| formula | symmetry | functional | G [GPa] | Young's modulus [GPa] | experiment |
|---|---|---|---|---|---|
| monoclinic I3 Nd1 Y1 | C2/m | r²SCAN+rVV10 | 10 | 25 | - |
| triclinic As1 Bi3 Mo2 O12 | P1 | r²SCAN | 36 | 87 | - |
| beta-LiGaO2 | - | r²SCAN | 50 | 129 | - |
| C15 SrPt2 | - | r²SCAN | 55 | 145 | - |
| RbGa3 | I-4m2 | r²SCAN+rVV10 | 30 | 72 | - |
| triclinic Cu1 Ni3 O6 | P-1 | r²SCAN | 48 | 125 | - |
| orthorhombic Re1 Ti1 W2 | Immm | r²SCAN | 132 | 342 | - |
| monoclinic Bi2 Pt3 Se2 | C2/m | r²SCAN | 15 | 41 | - |
| SrPrCo4P4 | P4/mmm | r²SCAN | 58 | 146 | - |
| orthorhombic Cr2Mo3O12 | Pbcn | r²SCAN+U | 34 | 81 | - |
| tetragonal C1 Ti1 V2 | P4/nmm | PBEsol | 70 | 190 | - |
| tetragonal Al2 O1 Sc4 | I4/mmm | r²SCAN | 38 | 99 | - |
| monoclinic B2 Rh5 | C2/c | r²SCAN | 67 | 185 | - |
| tetragonal Ni6 Si1 Ti1 | P4/mmm | r²SCAN | 100 | 261 | - |
| orthorhombic Rh3 Sn5 Tb2 | Cmc2_1 | r²SCAN | 46 | 120 | - |
| rhombohedral Fe1 Ni6 | R-3 | r²SCAN | 101 | 261 | - |
| hexagonal F2 O1 Se1 Tb2 | P6_3/m | r²SCAN | 55 | 140 | - |
| orthorhombic In1 N2 Sc1 | Pmc2_1 | r²SCAN | 48 | 129 | - |
| Cu5Ge | R32 | r²SCAN | 44 | 121 | - |
| monoclinic Bi2 Mn1 Ni1 O6 | C2/c | r²SCAN+U | 71 | 182 | - |
| low cordierite Mg2Al4Si5O18 | - | r²SCAN | 54 | 144 | shear modulus = 54 GPa (cordierite), Young's modulus = 132 GPa (cordierite) |
| tetragonal O3 Sc10 Tl4 | I4/mmm | r²SCAN | 54 | 136 | - |
| triplite (Mn2(PO4)F) | - | r²SCAN+U | 44 | 116 | - |
| rhombohedral In3 Se4 | R-3m | r²SCAN | 15 | 39 | - |
| Heusler Co2MnSb | - | r²SCAN | 89 | 230 | - |
| orthorhombic Ga1 Nb5 | Cmmm | r²SCAN | 54 | 147 | - |
| AgBr2 | P-1 | r²SCAN+rVV10 | 8 | 21 | - |
| monoclinic Mn5 O12 V4 | C2/c | r²SCAN+U | 56 | 151 | - |
| cubic C1 Hf3 Zn3 | Fd-3m | r²SCAN | 94 | 231 | - |
| monoclinic In1 N1 Zr4 | P2/m | r²SCAN | 55 | 142 | - |
| rhombohedral Ca1 Hf3 N4 | R-3m | r²SCAN | 161 | 390 | - |
| monoclinic In2 K1 Sb2 | C2/m | r²SCAN+rVV10 | 12 | 31 | - |